Calculated properties

At the PBE0-D3(BJ)/SMD//B3LYP-D4 level, Si–Ge bond cleavage in SiH(GeH3)2-GeH3 (SiGe cluster model) by OH⁻ and N(CH3)4⁺ in aqueous solution (1 M pre-complexed etchant, +3 explicit H2O, associative route) (remark: this method missed its lab check) shows a relative Gibbs energy of the pre-reactive complex (25 °C, separated reactants as zero) of 24.6 kJ/mol, a ΔG of TS1 for Si-O bond formation at 25 °C with respect to the separate reactants of 52.1 kJ/mol, a Gibbs free energy of the first intermediate (adduct) relative to the separated reactants at 25 °C of 27.2 kJ/mol, a ΔG(separated reactants → Int2) at 25 °C, with the bond cleaved and a new substituent on the central atom of 20.1 kJ/mol, a TS3 free energy referenced to the free reactants (H transfer, 25 °C) of 27.5 kJ/mol and a product-complex free energy at 25 °C, referenced to the free reactants of -33.9 kJ/mol.
According to PBE0-D3(BJ)/SMD//B3LYP-D4, the aqueous cleavage of the Si-H bond of SiH3-H by HF with H3O⁺ (extra explicit H2O: 3, etchant: 1 mol/L, preassociated, pathway: direct, no adduct) (remark: this method missed its lab check) has a relative Gibbs energy of the pre-reactive complex (25 °C, separated reactants as zero) of 26.7 kJ/mol, a free energy change at 25 °C from the separate reactants to the transition state for Si-F bond making, Si-H bond breaking and 3 H transfers of 91.7 kJ/mol and a product-complex free energy at 25 °C, referenced to the free reactants of -35.9 kJ/mol.
According to ωB97M-V/C-PCM//B3LYP-D4, the aqueous cleavage of the Si-O bond of Si(GeH3)3-OH (a cluster model of SiGe) by acid hydrolysis with H3O⁺ (3 further explicit waters, etchant at 1 mol/L, associative path) (remark: this method missed its lab check; probably too high, as the hydronium must stay beside the bond) has a relative Gibbs energy of the pre-reactive complex (25 °C, separated reactants as zero) of 41.8 kJ/mol, a ΔG(INT) vs. separated reactants (adduct, 25 °C) of 73.0 kJ/mol and a product-complex free energy at 25 °C, referenced to the free reactants of 37.9 kJ/mol.
According to LC-ωPBE-D3(BJ)/SMD//B3LYP-D4, the aqueous-phase oxidation of SiF3-Ge(SiH3)3 (a model cluster for SiGe) with H2O2 at the Si-Ge bond (stepwise oxidation mechanism, 3 additional explicit waters, etchant concentration 1 mol/L) (remark: this method missed its lab check) has a relative Gibbs energy of the pre-reactive complex (25 °C, separated reactants as zero) of 33.9 kJ/mol, a ΔG‡(TS1) vs. separated reactants (Si–O formation + H transfer, 25 °C) of 29.7 kJ/mol, a ΔG(INT) vs. separated reactants (adduct, 25 °C) of 27.5 kJ/mol, a free energy of the second transition state (formation of the Ge-O bond, cleavage of the Si-Ge and O-O bonds and hydrogen transfer) with respect to the isolated reactants at 25 °C of 74.1 kJ/mol and a product-complex free energy at 25 °C, referenced to the free reactants of -423.9 kJ/mol.
According to r²SCAN-D4/SMD//B3LYP-D4, H3O⁺-mediated Zn–Se bond hydrolysis in Zn(OH)(H2O)2–SeH (ZnSe cluster model) in aqueous solution (reactants plus 3 explicit H2O, etchant conc. 1 M, hydrolysis route) (remark: this method missed its lab check; includes the metal's uptake of water; the metal may hold too few waters) has a relative Gibbs energy of the pre-reactive complex (25 °C, separated reactants as zero) of -45.3 kJ/mol, a Gibbs energy of activation Δ‡G from separated reactants (zinc–selenium bond cleavage, T = 25 °C) of 2.4 kJ/mol and a product-complex free energy at 25 °C, referenced to the free reactants of -17.6 kJ/mol.
According to ωB97M-V/SMD//B3LYP-D4, the oxidative attack of aqueous ClO⁻ on the Si–Ge bond of the SiH3–GeH3 cluster model of SiGe (one-step oxidation pathway at c_etchant = 1 M, model with 3 additional explicit H₂O) (remark: this method missed its lab check) has a relative Gibbs energy of the pre-reactive complex (25 °C, separated reactants as zero) of 26.6 kJ/mol, a Gibbs energy of the transition state relative to the separated reactants (Si-O forms, Ge-O forms, Si-Ge breaks and O-Cl breaks, 25 °C) of 62.1 kJ/mol and a product-complex free energy at 25 °C, referenced to the free reactants of -385.8 kJ/mol.
At the LC-ωPBE-D3(BJ)/SMD//B3LYP-D4 level, H3PO4-induced splitting of TaO(OH)2-OTaO(OH)2 (Ta2O5 model cluster) at its Ta–O bond under aqueous conditions (6 additional explicit waters, etchant concentration 1 mol/L, via initial coordination of the entering group to the metal) (remark: this method missed its lab check; includes the metal's uptake of water; the metal may hold too few waters; forms with a further bridge, which can be much lower, were left out) shows a relative Gibbs energy of the pre-reactive complex (25 °C, separated reactants as zero) of -123.7 kJ/mol, a ΔG of TS1 for Ta-O bond formation at 25 °C with respect to the separate reactants of -82.3 kJ/mol, a Gibbs free energy of the first intermediate (bond intact, new non-water ligand on the metal) relative to the separated reactants at 25 °C of -149.4 kJ/mol, a relative Gibbs energy ΔG of INT2 (bond uncleaved, incoming non-water group bound to the metal, 25 °C, separated reactants as zero) of -115.4 kJ/mol, a relative Gibbs energy of IM3 (bond unbroken, new non-aqua ligand on the metal center, separated reactants = 0, 25 °C) of -89.2 kJ/mol and a Gibbs free energy of the fourth transition state (Ta-O bond cleavage) relative to the separated reactants at 25 °C of -77.4 kJ/mol.
At the PBE0-D3(BJ)/SMD//B3LYP-D4 level, the aqueous-phase oxidation of Si(GeH3)(OH)2-GeH3 (a model cluster for SiGe) with H2O2 at the Si-Ge bond (stepwise oxidation mechanism, 2 additional explicit waters, etchant concentration 1 mol/L) (remark: this method missed its lab check) shows a relative Gibbs energy of the pre-reactive complex (25 °C, separated reactants as zero) of 13.9 kJ/mol, a ΔG_TS1 vs. isolated reactants (Si–O bond making plus 2 H transfers, T = 25 °C) of 101.1 kJ/mol, a ΔG(INT) vs. separated reactants (adduct, 25 °C) of 65.2 kJ/mol, a free energy of the second transition state (formation of the Ge-O bond, cleavage of the Si-Ge and O-O bonds and hydrogen transfer) with respect to the isolated reactants at 25 °C of 70.1 kJ/mol and a product-complex free energy at 25 °C, referenced to the free reactants of -441.4 kJ/mol.
According to PBE0-D3(BJ)/SMD//B3LYP-D4, the aqueous cleavage of the Ge-Si bond of GeH(OH)2-SiH3 (a cluster model of SiGe) by water (helped by NH3) (3 further explicit waters, etchant at 1 mol/L, associative path) (remark: this method missed its lab check) has a relative Gibbs energy of the pre-reactive complex (25 °C, separated reactants as zero) of 8.4 kJ/mol, a Gibbs free energy of the first intermediate (adduct) relative to the separated reactants at 25 °C of 47.8 kJ/mol, a G(TS2) − G(separated reactants) for the Ge–Si bond-breaking step at 25 °C of 114.0 kJ/mol, a ΔG(separated reactants → Int2) at 25 °C, with the bond cleaved and a new substituent on the central atom of 99.2 kJ/mol, a TS3 free energy referenced to the free reactants (H transfer, 25 °C) of 105.6 kJ/mol and a product-complex free energy at 25 °C, referenced to the free reactants of 2.7 kJ/mol.
At the LC-ωPBE-D3(BJ)/SMD//B3LYP-D4 level, the aqueous-phase oxidation of GeH2F-SiH3 (a model cluster for SiGe) with H2O2 at the Ge-Si bond (stepwise oxidation mechanism, 3 additional explicit waters, etchant concentration 1 mol/L) (remark: this method missed its lab check) shows a relative Gibbs energy of the pre-reactive complex (25 °C, separated reactants as zero) of 23.8 kJ/mol, a Gibbs energy of the uncleaved intermediate referenced to infinitely separated reactants at 25 °C of 83.3 kJ/mol, a Gibbs energy of the second transition state relative to the separated reactants (Ge-O forms, Ge-Si breaks and O-O breaks, 25 °C) of 123.5 kJ/mol and a product-complex free energy at 25 °C, referenced to the free reactants of -420.4 kJ/mol.
At the r²SCAN-D4/SMD//B3LYP-D4 level, HF2⁻-mediated In–O bond scission in the In2O3 model cluster InF2(H2O)-OIn(OH)2(H2O) in water (3 additional explicit waters, etchant concentration 1 mol/L, via initial coordination of the entering group to the metal) (remark: this method missed its lab check; includes the metal's uptake of water; the metal may hold too few waters; forms with a further bridge, which can be much lower, were left out) shows a relative Gibbs energy of the pre-reactive complex (25 °C, separated reactants as zero) of -99.1 kJ/mol, a G(TS2) − ΣG(isolated reactants) for the In–F bond-forming step at 25 °C of -77.3 kJ/mol and a relative Gibbs energy of IM3 (bond unbroken, new non-aqua ligand on the metal center, separated reactants = 0, 25 °C) of -78.4 kJ/mol.
At the DLPNO-CCSD(T)/CBS//B3LYP-D4 plus ωB97M-V/SMD solvation level, Si-N bond cleavage in SiH(OH)2-NHSiH3 (silicon nitride cluster model) by HO2⁻ in water, O-O bond of HO2⁻ retained (3 additional explicit H₂O, etchant at 1 mol L⁻¹, associative reaction path) (remark: this method missed its lab check) shows a relative Gibbs energy of the pre-reactive complex (25 °C, separated reactants as zero) of -9.7 kJ/mol, a ΔG of TS1 for Si-O bond formation at 25 °C with respect to the separate reactants of 20.0 kJ/mol, a Gibbs free energy of the first intermediate (adduct) relative to the separated reactants at 25 °C of 7.4 kJ/mol, a G_rel of the 2nd TS (H transfer, 25 °C, reference: reactants at infinite separation) of 25.5 kJ/mol, a ΔG of the second intermediate vs. separated reactants (adduct, 25 °C) of 16.2 kJ/mol and a ΔG(TS3, Si–N cleavage) vs. separated reactants at 25 °C of 17.2 kJ/mol.
According to r²SCAN-D4/SMD//B3LYP-D4, H3O⁺-mediated Ge–O bond hydrolysis in Ge(OH)3–OGe(OH)3 (GeO2 cluster model) in aqueous solution (4 additional explicit H₂O, etchant at 1 mol L⁻¹, associative reaction path) (remark: this method missed its lab check; probably too high, as the hydronium must stay beside the bond) has a relative Gibbs energy of the pre-reactive complex (25 °C, separated reactants as zero) of 8.9 kJ/mol, a ΔG of TS1 for Ge-O bond formation at 25 °C with respect to the separate reactants of 31.6 kJ/mol, a Gibbs free energy of the first intermediate (adduct) relative to the separated reactants at 25 °C of 23.9 kJ/mol, a ΔG of the second intermediate vs. separated reactants (adduct, 25 °C) of 31.6 kJ/mol, a Gibbs free energy of the third intermediate (adduct) relative to the separated reactants at 25 °C of 34.4 kJ/mol and a Gibbs free energy of the fourth transition state (Ge-O bond cleavage) relative to the separated reactants at 25 °C of 37.8 kJ/mol.
At the LC-ωPBE-D3(BJ)/SMD//B3LYP-D4 level, the aqueous cleavage of the Ge-O bond of GeH3-OH by HF (3 further explicit waters, etchant at 1 mol/L, associative path) (remark: this method missed its lab check) shows a relative Gibbs energy of the pre-reactive complex (25 °C, separated reactants as zero) of 15.0 kJ/mol and a product-complex free energy at 25 °C, referenced to the free reactants of 14.9 kJ/mol.
According to ωB97M-V/C-PCM//B3LYP-D4, the wet-chemical oxidation of the Ge-Si bond in SiGe (GeH3-SiH3 cluster) by F⁻-containing aqueous H2O2 (3 extra explicit H2O, preassociated etchant at 1 mol/L, multistep oxidation) (remark: this method missed its lab check) has a relative Gibbs energy of the pre-reactive complex (25 °C, separated reactants as zero) of 34.2 kJ/mol, a ΔG of TS1 for Si-F bond formation at 25 °C with respect to the separate reactants of 45.5 kJ/mol, a G(INT1) − G(separated reactants) at 25 °C with the bond intact of 38.0 kJ/mol, a Gibbs energy of the second reaction intermediate referenced to the infinitely separated reactants (after bond scission, with no group in its place, 25 °C) of 46.2 kJ/mol, a ΔG_IM3 relative to the separated reactants, broken bond left unreplaced, 25 °C of 41.6 kJ/mol and a Gibbs energy of the fourth transition state relative to the separated reactants (Ge-O forms and O-O breaks, 25 °C) of 90.0 kJ/mol.
According to PBE0-D3(BJ)/SMD//B3LYP-D4, HF-induced Si–Si bond scission in the silicon model cluster Si(OH)3–SiH(SiH3)2 in the aqueous phase (3 additional explicit H₂O, etchant at 1 mol L⁻¹, associative reaction path) (remark: this method missed its lab check) has a relative Gibbs energy of the pre-reactive complex (25 °C, separated reactants as zero) of 14.5 kJ/mol, a ΔG of TS1 for Si-F bond formation at 25 °C with respect to the separate reactants of 52.8 kJ/mol, a Gibbs free energy of the first intermediate (adduct) relative to the separated reactants at 25 °C of 36.3 kJ/mol, a free energy of the second transition state (Si–Si bond breaking) with respect to the isolated reactants at 25 °C of 60.7 kJ/mol, a ΔG(separated reactants → Int2) at 25 °C, with the bond cleaved and a new substituent on the central atom of 37.2 kJ/mol and a product-complex free energy at 25 °C, referenced to the free reactants of -85.0 kJ/mol.